DFT results

* Ne (space group Im-3m), at 2 GPa: r²SCAN (remark: doubtful) directionally averaged hole effective mass (harmonic mean) 4.470 mₑ
* monoclinic Ti2HfS6 (space group C2/m): r²SCAN+D3(BJ) directionally averaged hole effective mass (harmonic mean) 0.346 mₑ
* monoclinic Ga2Al2ScN5 (space group C2): r²SCAN (remark: doubtful) directionally averaged hole effective mass (harmonic mean) 1.816 mₑ
* GeH3BCl5PSi (space group P21/m), at 1 GPa: r²SCAN+rVV10 (remark: doubtful) directionally averaged hole effective mass (harmonic mean) 1.733 mₑ
* cubic krypton (space group Fm-3m), at 2 GPa: mBEEF (remark: doubtful) directionally averaged hole effective mass (harmonic mean) 1.617 mₑ
* triclinic Al2SbAsS6Se2 (space group P1): HSE (remark: doubtful) directionally averaged hole effective mass (harmonic mean) 1.592 mₑ
* Li2TaNbO6 (space group Imm2): AM05 directionally averaged hole effective mass (harmonic mean) 1.651 mₑ
* MgInCoCl6 (space group P312): vdW-DF2 directionally averaged hole effective mass (harmonic mean) 0.476 mₑ
* monoclinic Ag2La2CaSrS6 (space group Pm): GGA-PBEsol (remark: doubtful) directionally averaged hole effective mass (harmonic mean) 1.057 mₑ
* cubic Rh3IrZr4As4 (space group P-43m): vdW-DF-cx directionally averaged hole effective mass (harmonic mean) 0.329 mₑ
* monoclinic ZnNaCsS2 (space group C2/c): GGA-PBEsol directionally averaged hole effective mass (harmonic mean) 0.784 mₑ
* rock-salt RbF (space group Fm-3m), -1% uniaxial strain along [001]: vdW-DF-C09 (remark: doubtful) directionally averaged hole effective mass (harmonic mean) 2.507 mₑ
* monoclinic Cd2PbSe3 (space group P2_1/m): GGA-PBEsol (remark: doubtful: the gap is so narrow that the bands may be inverted) directionally averaged hole effective mass (harmonic mean) 0.400 mₑ
* rhombohedral elemental phosphorus (space group R-3m), at 2 GPa: rVV10 (remark: doubtful: two programs disagree under rVV10) directionally averaged hole effective mass (harmonic mean) 1.396 mₑ [experiment: P (black phosphorus, Cmce) at ambient pressure: hole mass = 0.436 m_e (single crystal, cyclotron mass, field perpendicular to ab plane, 10.4 meV, cyclotron resonance)]
* tetragonal AuNa2K3O2Te (space group P-4m2), +2% biaxial strain in the (001) plane, other dimensions held: DFT-LDA directionally averaged hole effective mass (harmonic mean) 1.287 mₑ, strain energy E_s 4.169 meV/atom, mean in-plane stress σ_∥ (positive = tensile) 1.272 GPa
* monoclinic Al8GaInAs4P6 (space group Pm), +0.75% biaxial strain in the (001) plane: GGA-PBEsol directionally averaged hole effective mass (harmonic mean) 0.267 mₑ, strain energy E_s 1.269 meV/atom, mean in-plane stress σ_∥ (positive = tensile) 1.258 GPa
* rhombohedral magnesium carbodiimide (space group R-3m), -1% biaxial strain in the (11-20) plane: mBJ directionally averaged hole effective mass (harmonic mean) 1.345 mₑ
* CBr3F (space group Pnma), at 6 GPa: r²SCAN+D3(BJ) (remark: doubtful) directionally averaged hole effective mass (harmonic mean) 1.555 mₑ
* monoclinic Tl5HF4 (space group C2/m), on the lattice of Cs5HF4: r²SCAN directionally averaged hole effective mass (harmonic mean) 0.928 mₑ
* zinc-blende BeS (space group F-43m), -1% biaxial strain in the (001) plane: GGA-PBEsol directionally averaged hole effective mass (harmonic mean) 0.466 mₑ, strain energy E_s 1.740 meV/atom, mean in-plane stress σ_∥ (positive = tensile) -1.784 GPa
* orthorhombic NbTaSr4N2O6 (space group Amm2): r²SCAN (remark: doubtful) directionally averaged hole effective mass (harmonic mean) 0.550 mₑ
* K2NiF4-type C2S: GGA-PBEsol directionally averaged hole effective mass (harmonic mean) 1.114 mₑ
* Mg4Ge3Se5Te2 (space group R3m), -3% biaxial strain in the (0001) plane, other dimensions held: GGA-PBEsol directionally averaged hole effective mass (harmonic mean) 0.721 mₑ, strain energy E_s 19.80 meV/atom, mean in-plane stress σ_∥ (positive = tensile) -4.986 GPa
* orthorhombic SnHfBa2S6 (space group Pmn2_1): GGA-PBEsol directionally averaged hole effective mass (harmonic mean) 0.759 mₑ